We ran r²SCAN+rVV10 on the etch step (*O)3SiF + CH3F(g) → (*O)2SiF2 + *OCH3 (CH3F breaking the Si-O back bond) on (101) face of low cristobalite (SiO2) bearing 4.9 F atoms per nm² (1.63 nm² cell) and found that its Si-F distance at the transition state (a bond that the reaction forms) is 1.75 Å, its O-C distance at the transition state (a bond that the reaction forms) is 2.17 Å, its F-C distance at the transition state (a bond that the reaction breaks) is 2.07 Å, its Si-O distance at the transition state (a bond that the reaction breaks) is 1.71 Å and its lower bound on the transition state's imaginary frequency is 499 cm-1.